Simulation summary

According to DFT-r2SCAN, TlLaMo2O8 (space group #82) has a formation energy of -2.44 eV/atom.
At the DFT-r2SCAN level, La2WO6 (space group #15) shows a formation energy of -3.20 eV/atom. Experimentally, La2WO6 (phase not stated) has a formation enthalpy of -2807 kJ/mol.
At the DFT-HSE06 level, MgZnNF (space group #109) shows a formation energy of -1.41 eV/atom.
According to DFT-HSE06, CuCd2GaS4 (space group #8) has a formation energy of -0.69 eV/atom.